Calculated properties

According to ωB97X-D3(BJ), the protolysis transition state (RhF<sub>6</sub> + (CH<sub>3</sub>)<sub>3</sub>CNH<sub>2</sub> → Rh((CH<sub>3</sub>)<sub>3</sub>CNH)F<sub>5</sub> + HF, gas phase) (quartet spin surface) has a d(H–F) of the forming bond of 0.97 Å and a H–F Mayer bond order (forming bond) of 0.86.
At the DFT-r2SCAN level, Si migration by the vacancy mechanism in MoP (P-6m2) (on P's site, paired with a vacancy of P) (remark: not checked against measurements) shows an E<sub>b</sub>(solute–vacancy), with E<sub>b</sub> > 0 for attraction of -0.02 eV.